DFT results

tetragonal Ag7Al7Te32Tl2Zn16 (P-42m)
functional: HSE
theoretical fundamental gap including spin–orbit effects: 0.87 eV
crystal density: 5.49 g/cc
energy above the convex hull of competing phases: 27 meV/atom

rhombohedral Ca2CoSi (R3m)
functional: r²SCAN
theoretical energy gap: 0.0 eV

orthorhombic CsCu3O4 (Cmmm)
functional: r²SCAN
formation energy: -0.9 eV/atom

tetragonal Ru8Sb8Sr3 (P4/mmm)
functional: r²SCAN
crystal density: 7.54 g/cc
atomisation energy per atom: 4.36 eV/atom
DOS at the Fermi level: 0.415 per eV per atom

Cu3Al (I4/mmm), (110) surface
functional: r²SCAN
work function Φ: 4.6 eV

cubic As4Sb3Tc3 (Im-3m)
functional: HSE
theoretical energy gap: 0.0 eV

LiAlNb2Se4Cl3 (R3), (0001) surface
functional: r2SCAN+rVV10
specific surface energy: 0.1 J/m2

tetragonal PdTaW2 (P4/nmm), (001) slab
functional: RPBE
remark: on (001), O next to Pd, H to Pd and Ta
RPBE dissociative adsorption energy of H2O (adjacent fragments): 0.25 eV

orthorhombic Si3TeZr2 (Cmcm), (010) slab
functional: r²SCAN
remark: on (010), next to Te and Zr
dissociative adsorption barrier of gas-phase H2 (r2SCAN): 2.03 eV
transition-state energy E_TS for dissociative adsorption of H2 (r²SCAN): 2.03 eV

orthorhombic vanadyl diphosphate ((VO)2P2O7) (Pbcn)
functional: r²SCAN
bulk elastic modulus: 72 GPa

monoclinic Cd8Cu16PbS24Si7Te8 (Cm)
functional: r2SCANh
crystal density: 4.97 g/cc
energy above the convex hull of competing phases: 76 meV/atom

rhombohedral In2Sc3Zr3 (R-3m)
functional: r²SCAN
remark: the magnetic order is undecided
largest site-resolved magnetic moment: 0.39 Bohr magnetons
μ_0M_s: 0.00 T
unsigned degree of spin polarisation at E_F: 0.00 %
magnetic energy difference ΔE = E_other − E_FM (lowest-energy other order): -3 meV per magnetic atom

Sc2Zr10Ga4C7Br (R-3m)
functional: GGA-PBEsol
formation energy: -0.9 eV/atom

KSbF6 (Ia-3)
functional: r²SCAN
bulk elastic modulus: 20 GPa

orthorhombic AgAsS3Sr (Pmn21)
functional: r²SCAN
volume per atom: 25 Å3/atom

tetragonal CsGaTe2 (I4/mcm)
functional: r2SCAN+rVV10, harmonic
minimum optical phonon frequency at q = 0 (r2SCAN, imaginary given as negative): 44 cm-1
highest optical phonon frequency at the Gamma point calculated with r2SCAN without LO/TO splitting: 225 cm-1
r2SCAN frequency of the softest cell-doubling mode (imaginary shown as negative): 27 cm-1
r2SCAN most negative phonon frequency (0 if no imaginary modes): 0 cm-1
r²SCAN maximum phonon frequency ω_max: 227 cm-1
centre of gravity of the r²SCAN vibrational density of states: 103 cm-1

trigonal SeTe2 (P-3m1)
functional: r²SCAN
crystal density: 6.42 g/cc
energy above the convex hull of competing phases: 110 meV/atom
atomisation energy per atom: 2.26 eV/atom
DOS at the Fermi level: 0.34 per eV per atom

WP3 (Pnma), (301) surface
functional: r²SCAN
specific surface energy: 1.1 J/m2

Fe2VGa (Fm-3m)
functional: r2SCAN+rVV10
largest site-resolved magnetic moment: 2.14 Bohr magnetons
μ_0M_s: 0.00 T
unsigned degree of spin polarisation at E_F: 0.00 %

ε-Ag3Sn (Pmmn), (001) surface
functional: RPBE
specific surface energy: 0.4 J/m2

hexagonal OsPZr (P-62m), H_i
functional: r²SCAN
binding energy of a single interstitial H atom: -0.23 eV
relaxation volume Ω_rel of an interstitial hydrogen atom: 5.2 Å^3
change in total magnetic moment of the cell on adding one H atom: 0.00 Bohr magnetons

BaPbS2 (Amm2)
functional: r2SCAN+rVV10
volume per atom: 30 Å3/atom

beta-Bi2Pd
functional: r²SCAN
elastic shear modulus: 13 GPa
Young's modulus: 37 GPa

monoclinic AsGeInSi (Cc)
functional: the study of doping limits (r2SCAN, against HSE06's band edges)
p-type Fermi level limit above E_v: 0.04 eV
n-type doping limit below the CBM: 0.09 eV